Simulation summary

Calculations on SnMe(NMe2)3 adsorbed on α-cristobalite SiO2(101) with 4.9 single silanols per nm² (molecular adsorbate, areal density 0.61 nm⁻²) with rev-vdW-DF2//r2SCAN+rVV10 (remark: the same calculation in r2SCAN+rVV10 missed its lab check) yield a binding energy to the surface (negative if bound) of -1.34 eV.

With RPBE-D3//r2SCAN+rVV10, we obtain for SiMe3F adsorbed on hydroxylated monoclinic HfO2(-111), with 2.3 terminal OH and 2.3 bridging OH per nm² (molecular adsorbate, areal density 0.76 nm⁻²) (remark: not checked against measurements; at best metastable, as a reacted form is lower in r2SCAN+rVV10) a binding energy to the surface (negative if bound) of -0.81 eV.

With HSE06-D3//r2SCAN+rVV10, we obtain for Sn(NMe2)4 adsorbed on Si(100)-(2×1), with one H on each dimer atom (coverage 0.85 per nm², intact) (remark: not checked against measurements; at best metastable, as a reacted form is lower in r2SCAN+rVV10) a binding energy to the surface (negative if bound) of -0.80 eV.